Computed values

| Compound | Symmetry | Method | Result |
|---|---|---|---|
| Sr6PdZn | P-31c | r2SCAN meta-GGA | formation enthalpy -0.20 eV per atom |
| Ca3AuGe3 | C2/m, no. 12 | r2SCAN meta-GGA | ε″ (interband, 0.5 eV) 12; ε″ (interband, 0.75 eV) 9.4; ε″ (interband, 1 eV) 13; ε″ (interband, 1.25 eV) 12; ε″ (interband, 1.5 eV) 11; ε″ (interband, 2 eV) 14 |